First-principles data

Q: What does r²SCAN give for an O atom (bonded to 2 In, 1 Ga and 1 Zn; 3.15 Å from the defect) at interstitial H (charge -1; as a hydroxyl; nearest metals Zn at 2.5 Å, In at 2.7 Å, In at 2.8 Å, Ga at 2.9 Å and Zn at 2.9 Å) in amorphous mixed oxide of indium, gallium and zinc in the atomic proportions 2:2:1 (remark: not checked against measurements; a learned potential made the glass; it may ionize in a larger cell; metals trap two of the electrons, and in HSE06 such forms are almost never as stable as charge +1; includes a lasting rearrangement of the glass; without the cell's charged background, about 0.2 eV higher per unit of positive charge; with the core hole its sign may differ)?
A: The initial-state O 1s core-level binding energy shift relative to the O average in the defect-free film is 0.14 eV and the initial-state chemical shift of the O 1s XPS binding energy from the same atom's defect-free value is -0.40 eV.

Task: estimate the HSE06 on r²SCAN geometries result for an In atom (bonded to 6 O; 3.62 Å from the defect) at an O vacancy holding two H (charge +2; as one H on metal and a hydroxyl; the missing O was bonded to 2 In and 2 Zn; nearest metals In at 1.9 Å, In at 2.1 Å, Zn at 2.4 Å, Zn at 3.1 Å and Ga at 3.6 Å) in amorphous InGaZnO$_{4}$ with a low mass density of 5.53 g cm⁻³ (remark: such values missed their lab check, which had only other elements; a learned potential made the glass).
Answer: ¹¹⁵In C_Q 126 MHz

Task: estimate the transition-state theory on RPBE result for an individual Ag adatom at the Co(0001) B-step with triangular microfacets (remark: the same calculation in r2SCAN+rVV10 missed its lab check on barriers; only a scale, as the barrier is under 3 kT).
Answer: terrace hopping rate per path at 25 °C 2.3e+11 s⁻¹, terrace hopping rate per path at 100 °C 3e+11 s⁻¹, terrace hopping rate per path at 250 °C 4.1e+11 s⁻¹ and terrace hopping rate per path at 400 °C 4.9e+11 s⁻¹

Q: What does LDA give for (Zn, Zr)-codoped w-AlN with Zn on 25% and Zr on 25% of cation sites (stress-free, Al$_{24}$Zn$_{12}$Zr$_{12}$N$_{48}$ SQS supercell, one configuration) (remark: not checked against measurements)?
A: The unit-cell parameter a is 3.265 Å and the c-axis length is 4.993 Å.